Computed values

DFT (PBEsol) gives MgBeO2 (P3m1, no. 156) (uniaxial strain ∥ [1-100]: +0.5%) a ⟨ε⊥⟩ of -0.160 %.
PET-OMat-S (machine-learned potential) predicts that TaCu (Pm-3m, no. 221) (relaxed from P4/mmm) has a bulk modulus B0 of 185 GPa.
r2SCAN meta-GGA predicts that LiAsSe2 (C2/m, no. 12) (relaxed from P-1) (remark: doubtful: it includes the strain energy of another functional's geometry) has a total-energy difference E − E_C2/m of -0.05 meV per atom.
DFT (PBEsol) predicts that Pd2Co3 (R-3m) (+1.6% biaxial strain in the (001) plane, other dimensions held) has a ⟨dNN⟩ of 2.532 Å, a minimum first-shell coordination distance d_min of Co of 2.408 Å and a d_max from Co to its first coordination shell of 2.651 Å.
PET-MAD-S 1.6 (machine-learned potential) gives RbI3 (I4/mmm, no. 139) a Hill shear modulus of 4.23 GPa, a polycrystalline Young's modulus (Hill) of 11.38 GPa, an elastic modulus C11 of 36.58 GPa, an elastic modulus C12 of 27.47 GPa, an elastic modulus C13 of 2.32 GPa and an elastic modulus C33 of 9.50 GPa.
PBE+D3(BJ) predicts that ordered WS1.25Se0.75 (P3m1, no. 156) has a theoretical bandgap energy of 0.71 eV.
DFT (PBEsol) gives Mg2SnSe3 (Immm, no. 71) (same cell size and shape as Mg2SnS3) a theoretical minimum vertical band gap of 0.631 eV.
HSE06 hybrid DFT gives a nanosheet of HfSnS2Se2 an E_vac − E_CBM of 6.18 eV.
PET-OMat-S (machine-learned potential) gives RbKDy2S4 (C2/m, no. 12) a bulk modulus B0 of 43 GPa.
HSE06 hybrid DFT predicts that Zr2PbSiO8 (I-4, no. 82) has a theoretical bandgap energy of 3.48 eV.
DFT (PBEsol) gives a nanosheet of CuSbBr4 an E_vac − E_CBM of 4.27 eV.
PBE+U predicts that SrCa2V2O7 (Cmcm) has a cell volume per atom of 12.3 Å^3/atom.